First-principles data

PET-OMat-S (machine-learned potential) gives Zr5GaCdIn [No. 46] a K0 of 96 GPa. DFT (PBEsol) gives Nb2Co7 [No. 12] an average volume per atom of 11.7 Å³ per atom. r2SCAN+SOC gives Ba5Ag [No. 123] (remark: doubtful: it includes the strain energy of another functional's geometry) a formation energy from the elements of -0.06 eV atom⁻¹. DFT (PBEsol) gives ruthenium incorporated on the iron sublattice in Ti2MnFePt2Al2 [No. 115] (substituted fraction x = 1/4) an energy of substitution of -0.45 eV.